First-principles data

MnRuAl (space group Cmmm, no. 65) by PBE => computed band gap E_g 0.0 eV